Computed values

We ran transition-state theory on r2SCAN+rVV10 on the reaction C6H6O3P* + H* → C6H6 + HO3P* at a full inhibitor layer of phenylphosphonic acid (bound by PhPO3H2 + OH* → PC6H5O3* + H* + H2O; 3.3 per nm²) on a-HfO2 with an OH site density of 6.7 sites/nm² (1.19 nm² supercell) (remark: this method missed its lab check on layers' densities and losses; one patch of a glass that a learned potential made; other bonds change too; the loss may only thin the layer) and found that its log10 of the net rate per site in s⁻¹, ignoring competing reactions (150 °C) is -16.8, its log10 of the net rate per site in s⁻¹, ignoring competing reactions (250 °C) is -11.1, its log10 of the net rate per site in s⁻¹, ignoring competing reactions (350 °C) is -7.2 and its log10 of the net rate per site in s⁻¹, ignoring competing reactions (450 °C) is -4.4.

When the reaction [C8H20NSi]* + HfCp(NMe2)3 → NMe2* + [C8H20NSi]Hf(C5H5)(NMe2)2* (HfCp(NMe2)3 = (cyclopentadienyl)tris(dimethylamido)hafnium) at a full inhibitor layer of butyl(dimethylamino)dimethylsilane (bound by SiMe2(nBu)(NMe2) → SiC8H20N* + ½ H2; 1.9 per nm²) on clean Ru(0001) (10 Pa gas pressure, 1.57 nm² cell) is calculated with transition-state theory on optB88-vdW//r2SCAN+rVV10 (remark: not checked against measurements; from a constrained structure, not a true saddle; with estimated vibrations), the log10 of the rate constant of the reaction from the adsorbed state in s⁻¹ (250 °C) is -17.8.